Calculated properties

DFT-HSE06 run on 4H-SiC in P63mc, Si on C's site next to vanadium (V, which isn't a vacancy) on Si's site, in its lowest form at each charge (remark: not checked against measurements) finished: lowest principal value of the elastic dipole (positive if it expands the crystal) (charge 0) = 13.8 eV, middle principal value of the elastic dipole (positive if it expands the crystal) (charge 0) = 29.0 eV, highest principal value of the elastic dipole (positive if it expands the crystal) (charge 0) = 29.3 eV